Task: estimate the ωB97M-V/SMD//B3LYP-D4 result for the second transition state in the aqueous cleavage of the Si-N bond of Si(NH2)2(OH)-NHSiH3 (a cluster model of silicon nitride) by OH⁻ (6 further explicit waters, etchant at 1 mol/L, associative path; at this point: H transfer).
Answer: Wiberg bond index of the Si–N bond to the leaving group 0.71, IAO charge on the central Si atom 1.74 e and IAO charge q(N) of the leaving atom -1.15 e

Q: What does ωB97M-V/SMD//B3LYP-D4 give for the first intermediate in the wet F⁻ etch of silicon nitride, cleaving the Si-N bond of the cluster model Si(NH<sub>2</sub>)<sub>3</sub>-NH<sub>2</sub> in aqueous solution (4 further explicit waters, etchant at 1 mol/L, associative path; at this point: adduct)?
A: The Wiberg bond index of the Si–N bond to the leaving group is 0.70, the IAO charge on the central Si atom is 1.75 e, the IAO charge q(N) of the leaving atom is -1.00 e and the Wiberg bond order (WBO) of the new silicon–fluorine bond is 0.42.